{"compound": "PdNiTe", "space_group": "Pnma, no. 62", "system": "(010) surface plane, 5.6 Å film", "method": "HSE", "remark": "doubtful: it includes the strain energy of another functional's geometry", "surface energy σ [J m⁻²]": 0.9}
{"compound": "MnPd4Al5", "space_group": "P4/mmm", "system": "(110) surface, 8.5 Å film", "method": "GGA-PBEsol", "surface energy σ [J m⁻²]": 1.5}
{"compound": "BaScCuTe3", "space_group": "P21/m, no. 11", "system": "(001) surface plane, 9.2 Å film", "method": "HSE", "surface energy σ [J m⁻²]": 0.3}
{"compound": "TaPd3", "space_group": "Pmmn, no. 59", "system": "(100) surface plane, 11.3 Å film", "method": "PET-OMAD-S (machine-learned potential)", "surface energy σ [J m⁻²]": 2.0}
{"compound": "PdZn5", "space_group": "P-62m, no. 189", "system": "(10-10) surface plane, 12.2 Å film", "method": "HSE", "remark": "doubtful: it includes the strain energy of another functional's geometry", "surface energy σ [J m⁻²]": 0.9}
{"compound": "ZrTaW2C4", "space_group": "P21/m, no. 11", "system": "(010) surface plane, 4.7 Å film", "method": "PET-OMAD-S (machine-learned potential)", "surface energy σ [J m⁻²]": 3.1}
{"compound": "RhPt3In", "space_group": "Cmcm, no. 63", "system": "(001) surface plane, 3.9 Å film", "method": "HSE", "remark": "doubtful: it includes the strain energy of another functional's geometry", "surface energy σ [J m⁻²]": 1.9}
{"compound": "Hg2Zn3SeTe4", "space_group": "R3m", "system": "(11-20) surface, 4.4 Å film", "method": "GGA-PBEsol", "surface energy σ [J m⁻²]": 0.2}
{"compound": "ordered In0.25Ga0.25Al0.5P", "space_group": "I-42m, no. 121", "system": "(100) surface plane, 5.6 Å film", "method": "r²SCAN+rVV10", "surface energy σ [J m⁻²]": 1.2}
{"compound": "BaMgPdAl", "space_group": "R3m, no. 160", "system": "(11-20) surface plane, 4.5 Å film", "method": "GGA-PBEsol", "surface energy σ [J m⁻²]": 0.8}
{"compound": "Sr6GeN2", "space_group": "C2/m", "system": "(010) surface, 10.5 Å film", "method": "PET-OMat-S (machine-learned potential)", "surface energy σ [J m⁻²]": 0.3}
{"compound": "NbPt2", "space_group": "Immm, no. 71", "system": "(110) surface plane, 6.8 Å film", "method": "HSE", "remark": "doubtful: it includes the strain energy of another functional's geometry", "surface energy σ [J m⁻²]": 2.0}
{"compound": "MoRu2Ni", "space_group": "Imm2", "system": "(100) surface, 4.1 Å film", "method": "r²SCAN+rVV10", "remark": "doubtful: it includes the strain energy of another functional's geometry", "surface energy σ [J m⁻²]": 3.1}
{"compound": "Pd6AlSn2", "space_group": "P-62m, no. 189", "system": "(10-10) surface plane, 6.1 Å film", "method": "HSE", "remark": "doubtful: it includes the strain energy of another functional's geometry", "surface energy σ [J m⁻²]": 1.3}
{"compound": "RaPo3", "space_group": "P4/mbm, no. 127", "system": "(100) surface plane, 12.3 Å film", "method": "r²SCAN+SOC", "remark": "doubtful: it includes the strain energy of another functional's geometry", "surface energy σ [J m⁻²]": 0.3}
{"compound": "NbAu2Ag", "space_group": "P4/mmm, no. 123", "system": "(110) surface plane, 6.1 Å film", "method": "r²SCAN", "surface energy σ [J m⁻²]": 1.5}
{"compound": "InAlAsSb", "space_group": "Pmmn", "system": "(100) surface, 12.5 Å film", "method": "HISS", "remark": "doubtful: it includes the strain energy of another functional's geometry", "surface energy σ [J m⁻²]": 0.3}
{"compound": "IrNi2", "space_group": "I4/mmm", "system": "(001) surface, 15.4 Å film", "method": "OFR2", "surface energy σ [J m⁻²]": 2.4}
{"compound": "BaBe2N2", "space_group": "I4/mcm, no. 140", "system": "(101) surface plane, 9.3 Å film", "method": "PBEsol+D3(BJ)", "remark": "doubtful: it includes the strain energy of another functional's geometry", "surface energy σ [J m⁻²]": 1.6}
{"compound": "LiBeAs", "space_group": "P63mc, no. 186", "system": "(11-20) surface plane, 5.8 Å film", "method": "r²SCAN", "surface energy σ [J m⁻²]": 0.9}
{"compound": "ordered Ge0.5Si0.5O2", "space_group": "Cmmm, no. 65", "system": "(010) surface plane, 12.3 Å film", "method": "GGA-PBEsol", "surface energy σ [J m⁻²]": 1.1}
{"compound": "Cs2NaTiF6", "space_group": "Fm-3m, no. 225", "system": "(110) surface plane, 6.2 Å film", "method": "SevenNet-l3i5 (machine-learned potential)", "surface energy σ [J m⁻²]": 0.2}
{"compound": "Rh4Ni", "space_group": "Immm", "system": "(001) surface, 19.7 Å film", "method": "DFT-LDA", "remark": "doubtful: it includes the strain energy of another functional's geometry", "surface energy σ [J m⁻²]": 3.0}
{"compound": "Sc5RhAu4", "space_group": "P4/mmm, no. 123", "system": "(110) surface plane, 4.7 Å film", "method": "HSE12s", "remark": "doubtful: it includes the strain energy of another functional's geometry", "surface energy σ [J m⁻²]": 1.2}